DFT-PBEsol gives rutile RuO2 a resistivity at 300 K of 39 μΩ cm. Measurements on it find a resistivity of 50 μΩ cm.
DFT-PBEsol gives ZnCuSi (F-43m) a resistivity at 300 K of 7 μΩ cm.
DFT-PBEsol gives Pd5In (P-6m2) (on the lattice of Ag5In) a resistivity at 300 K of 43 μΩ cm.
DFT-r2SCAN predicts that Ti3Zn (Pm-3n) has a resistivity at 300 K of 57 μΩ cm.
DFT-PBEsol predicts that L12 TaIr3 (Pm-3m) has a resistivity at 300 K of 8 μΩ cm.
DFT-PBEsol gives LaCuGe2Si (I4mm) a resistivity at 300 K of 17 μΩ cm.
DFT-r2SCAN gives Nb5C2N3 (P-6m2) a resistivity at 300 K of 22 μΩ cm.
DFT-PBEsol predicts that Ti2NbIr (P42/mmc) has a resistivity at 300 K of 53 μΩ cm.
DFT-PBEsol gives WIr (I41/amd) a resistivity at 300 K of 18 μΩ cm.
DFT-r2SCAN gives TiNb2N3 (Cm) a resistivity at 300 K of 41 μΩ cm.
DFT-r2SCAN gives LiCu6Ge (P-6m2) a resistivity at 300 K of 9 μΩ cm.
DFT-r2SCAN predicts that HfTaWMo (Pmmm) has a resistivity at 300 K of 14 μΩ cm.
DFT-PBEsol gives Ru2CuNi (P4mm) a resistivity at 300 K of 15 μΩ cm.
DFT-r2SCAN predicts that Ta2Mo3VC3 (P3m1) (on the lattice of Ta2Nb3VC3) has a resistivity at 300 K of 39 μΩ cm.
DFT-PBEsol gives CaLa2Te3 (P-3m1) a resistivity at 300 K of 40 μΩ cm.
DFT-r2SCAN gives ScSi (Pnma) (on the lattice of TiSi) a resistivity at 300 K of 14 μΩ cm. As measured, unstrained ScSi (Cmcm) has a resistivity of 30 μΩ cm (293 K).